We ran transition-state theory on r²SCAN+rVV10 (no better than guessing on published processes) on the initial uptake of tetrakis(dimethylamido)hafnium after the inhibitor bis(dimethylamino)dimethylsilane (100 Pa; a full layer wherever it stays) on bare Mo(110) as against amorphous HfO2 with 6.7 × 10¹⁴ OH/cm² (precursor at 10 Pa) (remark: this method missed its lab check on sticking probabilities; first steps on ideal surfaces, not a film's selectivity; one patch of a glass that a learned potential made; the limits are for a further step that takes 1 s or no time; this approach missed its lab check on selectivity; uptake on HfO2 is rough; uptake on Mo(110) may be too high) and found that its minimum log10 ratio of the uptake rate on Mo(110) to that on HfO2 at 150 °C is -10.5, its minimum log10 ratio of the uptake rate on Mo(110) to that on HfO2 at 250 °C is -8.3, its minimum log10 ratio of the uptake rate on Mo(110) to that on HfO2 at 350 °C is -6.8, its maximum log10 ratio of uptake rates, Mo(110) over HfO2, at 150 °C (upper bound) is -5.3, its maximum log10 ratio of uptake rates, Mo(110) over HfO2, at 250 °C (upper bound) is -4.0 and its maximum log10 ratio of uptake rates, Mo(110) over HfO2, at 350 °C (upper bound) is -3.1.